We ran r²SCAN+rVV10 with PBEsol's Born charges and ε∞ on BaTiO$_3$ (perovskite, 8 f.u. cell, 4 Hf in place of Ti) (one quasi-random cell, stress-free, space group Cc, pseudocubic axes a ≤ b ≤ c, single domain at 0 K and fixed strain) (remark: this method missed its lab check; the cell is polar, so this may be a frozen ferroelectric's response) and found that its avg. static dielectric constant κ is 50.0, its static dielectric constant ε$_0$ in the a direction is 48.8, its b-axis static k value is 50.6 and its static permittivity parallel to the c axis is 50.6.